| Formula | Space group | Functional | Remark | E_form [eV per atom] | lab value |
|---|---|---|---|---|---|
| CaFeOSe | P21 | GGA-PBEsol | - | -1.53 | - |
| NaCl-type tin selenide | - | HSE | doubtful: it includes the strain energy of another functional's geometry | -0.40 | SnSe (Pnma): formation enthalpy -21.5 kcal/mol (298 K) |
| Ge₃H₁₀Cl₂N₂O₄ | P-1, #2 | HSE06+D3(BJ) | - | -0.06 | - |
| PtAgF₆ | R-3, #148 | PET-MAD-S 1.6 (machine-learned potential) | - | -1.47 | - |
| RuNiCoGa | F-43m, #216 | r2SCAN-L | - | -0.06 | - |
| YRhP | I41md | PET-OMat-S (machine-learned potential) | - | -1.27 | - |
| Cr₆InP | Pm-3, #200 | AM05 | doubtful: it includes the strain energy of another functional's geometry | 0.02 | - |
| Li4CuCl5 | R3m | MACE-MPA-0 (machine-learned potential) | - | -1.64 | - |
| LuScTa₂O₈ | P2, #3 | r²SCAN | - | -3.52 | - |
| W₃NbAl₂N₂ | P3m1, #156 | PET-MAD-S 1.6 (machine-learned potential) | - | -0.29 | - |
| Rb₃Nb₂S₁₁ | C2/c, #15 | r²SCAN | doubtful: it includes the strain energy of another functional's geometry | -1.03 | - |
| Sc₁₀Sb₃As₅Te₂ | Amm2, #38 | r2SCAN-L | doubtful: it includes the strain energy of another functional's geometry | -1.30 | - |
| Co₂Sn₃ | P6₃/mmc, #194 | r²SCAN | - | 0.10 | - |
| BaLaTi₂O₅ | P4/mmm, #123 | SevenNet-l3i5 (machine-learned potential) | - | -2.97 | - |
| PdMoO₄ | P2/c, #13 | optB88-vdW | doubtful: it includes the strain energy of another functional's geometry | -1.59 | - |
| VHfTaO₆ | P4₂nm, #102 | LAK | doubtful: it includes the strain energy of another functional's geometry | -3.37 | - |
| La₂NiIn₄Ge₂ | I4/mmm, #139 | r²SCAN | - | -0.56 | - |
| potassium oxopentachloromolybdate(V) | I4mm, #107 | GGA-PBEsol | - | -1.60 | - |
| MoWRu₂Ni₄Si₁₀ | C2, #5 | GGA-PBEsol | - | -0.32 | - |
| C₂₈Cl₁₄O₆ | P2₁/c, #14 | rVV10 | - | -0.27 | - |
| BaCaCdP₂ | Cmc2₁, #36 | PET-OMat-S (machine-learned potential) | - | -0.94 | - |
| IrAsO₄ | C2/c, #15 | HSE | doubtful: it includes the strain energy of another functional's geometry | -0.75 | - |
| Ru₄IrRh₃Co₆ | Pm, #6 | r²SCAN | - | 0.08 | - |
| YOs₃B₂ | P6/mmm, #191 | MACE-MPA-0 (machine-learned potential) | - | -0.32 | - |
| Ta₂MoSiC₄ | P3m1, #156 | vdW-DF3-opt2 | - | 0.12 | - |
| SrPtSn₂ | Cmcm, #63 | MS-PBEl | doubtful: it includes the strain energy of another functional's geometry | -0.79 | - |
| AgFe₂GaTe₄ | P1, #1 | HSE | not the ground state; doubtful: it includes the strain energy of another functional's geometry | -0.28 | - |
| TiW₂TaSi₄ | Pmm2, #25 | PET-OMAD-S (machine-learned potential) | - | -0.30 | - |
| Zr₄VB₃N₂ | R-3m, #166 | GGA-PBEsol | - | -1.07 | - |
| Sc₂InAlN₄ | Cm, #8 | GGA-PBEsol | - | -1.25 | - |
| barium hexafluorotitanate | R-3m, #166 | SevenNet-0 (machine-learned potential) | - | -3.65 | - |
| Ti₂TaSiGe₅ | C2, #5 | optB88-vdW | doubtful: it includes the strain energy of another functional's geometry | -0.31 | - |